{"formula": "NiTlCs2F6", "sg": "Fm-3m", "xc": "PBEsol", "remark": "without LO-TO splitting", "highest phonon wavenumber at q = 0 (without LO–TO splitting) [cm⁻¹]": 436}
{"formula": "ordered GaTe0.5Se0.5", "case": "two-dimensional (2D) nanosheet, ε = +4.5% along the shortest lattice translation, zero transverse strain", "xc": "PBE", "remark": "without LO-TO splitting", "highest phonon wavenumber at q = 0 (without LO–TO splitting) [cm⁻¹]": 274}
{"formula": "Ga4Pb", "sg": "P4/nbm", "xc": "MACE-MPA-0 (machine-learned potential)", "remark": "without LO-TO splitting", "highest phonon wavenumber at q = 0 (without LO–TO splitting) [cm⁻¹]": 142}
{"formula": "Ba3ZrSn2O9", "sg": "P-3m1", "xc": "SevenNet-0+D3(BJ) (machine-learned potential)", "remark": "without LO-TO splitting", "highest phonon wavenumber at q = 0 (without LO–TO splitting) [cm⁻¹]": 752}